| compound | symmetry | system | functional | remark | E_form [eV] |
|---|---|---|---|---|---|
| Hf5Mo5Ge6 | #150 | point defect v(Mo)^{0} (14-fold site), pure-element reservoirs, 32-atom supercell | DFT-HSE06 | doubtful: it includes the strain energy of another functional's geometry | 0.72 |
| CuZn15 | #187 | point defect O(i)^{0}, 48-atom cell, Zn-rich growth conditions | SevenNet-l3i5 (machine-learned potential) | - | -0.99 |
| TiCu4ZnAl2 | #123 | point defect v(Cu)^{0}, pure-element reservoirs, 32-atom supercell | r2SCAN+D3(BJ)-ATM | doubtful: it includes the strain energy of another functional's geometry | 0.95 |
| Pb7S4Se3 | Cm | neutral Pb vacancy (site 6 of 7), 42-atom cell, from the pure elements | N12 | doubtful: it includes the strain energy of another functional's geometry | 2.07 |
| FeNi7 | #139 | point defect v(Ni)^{0} (next to 2 Fe and 10 Ni), 32-atom cell, Fe-rich growth conditions | MACE-MPA-0 (machine-learned potential) | - | 1.64 |
| Pt5SSe9 | #156 | point defect v(Se)^{0} (site 2 of 9), pure-element reservoirs, 60-atom supercell | r2SCAN+D3(BJ) | - | 2.05 |
| LiZnCl3 | #12 | point defect Xe(i)^{0}, pure-element reservoirs, 30-atom supercell | rVV10 | - | 1.85 |
| Au3Ag12In | #123 | point defect v(Au)^{0} (site 1 of 2), pure-element reservoirs, 32-atom supercell | DFT-PBEsol | - | 1.17 |
| La2Cu3Ga4Al | #115 | point defect La(Ga)^{0} (site 1 of 3), pure-element reservoirs, 30-atom supercell | r2SCAN+SOC | doubtful | 1.94 |
| Ba2Pt3ZnSi4 | P-4m2 | neutral Zn-on-Pt antisite (5-fold site), 30-atom cell, from the pure elements | DFT-HSE06 | doubtful: it includes the strain energy of another functional's geometry | 1.78 |
| CdZn3S2Se2 | #6 | point defect S(Cd)^{0}, pure-element reservoirs, 32-atom supercell | DFT-PBEsol | - | 3.12 |
| SnSi3 | #1 | point defect v(Si)^{0} (site 4 of 6), 32-atom cell, Si-rich growth conditions | DFT-PBEsol | - | 2.23 |
| Nb2FePtSn2 | #122 | point defect Nb(Fe)^{0}, pure-element reservoirs, 24-atom supercell | vdW-DF-cx | doubtful: it includes the strain energy of another functional's geometry | 3.83 |
| LiLa2SbO6 | P21/c | neutral Li vacancy, 40-atom cell, from the pure elements | r2SCAN+rVV10 | - | 5.81 |
| MgPd2Zn | #123 | point defect Pd(Mg)^{0}, pure-element reservoirs, 32-atom supercell | DFT-r2SCAN | - | 0.54 |
| Zr2InS4 | #10 | point defect v(S)^{0} (site 1 of 2), pure-element reservoirs, 28-atom supercell | DFT-PBEsol | - | 3.41 |